First-principles data

IrPtSi (110) (F-43m) (8.0 Å film) was studied in r2SCAN, where its vacuum work function equals 5.1 eV.